{"formula": "MgAgKCl6", "sg": "C2", "xc": "r²SCAN+rVV10", "3p orbital population per K atom (occupied states)": 6.0, "barycentre of the filled part of the K 3p band referenced to the valence band edge E_v [eV]": -11.49, "4d orbital population per Ag atom (occupied states)": 9.3, "barycentre of the filled part of the Ag 4d band referenced to the valence band edge E_v [eV]": -4.06, "3p orbital population per Cl atom (occupied states)": 5.6, "barycentre of the filled part of the Cl 3p band referenced to the valence band edge E_v [eV]": -1.73}